The band of the wag of NH2 bonded to Hf (mixed with the bend of NH bonded to Hf and Si; one mode per cell) at the reacting site after the step N-H* + N-Hf(NH2)3* → (N)2Hf(NH2)2* + NH3 (earlier: HfCl4 binds at N-H and loses Cl as HCl, then NH3 replaces the grafted group's Cl with NH2, releasing HCl (three times)) on β-Si₃N₄(0001) with 6.0 NH₂/nm² and 6.0 NH/nm² (1.5 nm² cell) was studied in PBEsol (remark: such values missed their lab check in r2SCAN+rVV10; the product may have lower forms; less sure, as it couples to atoms that were held), where its harm. freq. equals 429 cm^-1.